DFT results

## Ga4NP3 (11-20) in P3m1, no. 156, film thickness 3.7 Å
HSE06 hybrid DFT results
theoretical band gap: 3.2 eV

## La2GaAl2Ge in P-6m2, no. 187
HSE06 hybrid DFT results
theoretical band gap: 0.0 eV

## Au2SiTe4 in I-42m, (101) surface, 15.6 Å film
DFT (PBEsol) results
theoretical band gap: 0.0 eV

## HfTi7N4 in Imm2
HISS results
theoretical band gap: 0.0 eV